Calculations on Ba2Bi2O2Se3 [#12] with HSE06 + spin-orbit coupling yield a Seebeck coefficient α (undoped, direction of maximum σ, T = 900 K) of -417 μV K⁻¹, a S (undoped, second-best conducting axis, 900 K) of 914 μV K⁻¹ and an intrinsic Seebeck coefficient along the least conductive principal axis at 900 K of 812 μV K⁻¹.